Calculations on a Zn atom (bonded to 4 O; 3.88 Å from the defect) at an O vacancy holding one H (charge -1; as H on metal; the missing O was bonded to 3 Ga; nearest metals Ga at 1.2 Å, Ga at 1.8 Å, Ga at 2.8 Å, Ga at 2.9 Å and Zn at 3.5 Å) in amorphous gallium-zinc oxide (2:1 Ga:Zn) with r2SCAN meta-GGA (remark: such values missed their lab check; a learned potential made the glass; metals trap two of the electrons) yield a zinc-67 quadrupolar coupling C_Q of -19.0 MHz and a quadrupolar asymmetry parameter ηQ of 0.67.